## polar orthorhombic Pca2₁ HfO2 with La on an Hf site paired with a vacant O site at the 180° domain wall on (010), wall: locally Pbca with tetragonal pattern reversed and polar layers in register, charge: +1, defect positions: (0, 0, 0) and (-0.25, -0.25, 0.25) in nonpolar parent cell, site: O (CN 3), wall area per complex: 53 Å², wall motion: O crosses cation plane
HSE06 on r²SCAN+rVV10 geometries results
remark: not checked against measurements; uncorrected for its images' field, which can attract the wall
energy barrier for the DW to step through the point defect, easy direction of motion: 0.603 eV
domain-wall step barrier through the defect, harder direction: 0.658 eV
overall activation energy for the domain wall to cross the defect, easier direction: 1.176 eV
overall DW propagation barrier across the defect site (harder direction): 1.207 eV